Within ωB97M-V//ωB97X-D3(BJ), the gas-phase dissociation P(NMe2)2⁺ → P(NMe2) + NMe2⁺ (rearranged) (remark: not checked against measurements) is found to have a dissociation energy (T = 0 K) of 3.05 eV. Within ωB97M-V//ωB97X-D3(BJ), the gas-phase dissociation Cu(thd)2⁻ → Cu(thd) + thd⁻ (thd: 2,2,6,6-tetramethyl-3,5-heptanedionato) (remark: not checked against measurements) is found to have a dissociation energy (T = 0 K) of 1.79 eV.